Calculated properties

With r2SCAN meta-GGA, we obtain for trigonal Pt₂CoW₂Si₄ (P3m1, No. 156) (in the W₂CoNi₂Si₄ lattice) a mean nearest-neighbour distance of 2.314 Å and a mean first-shell distance ⟨R⟩ for the Pt site of 2.463 Å.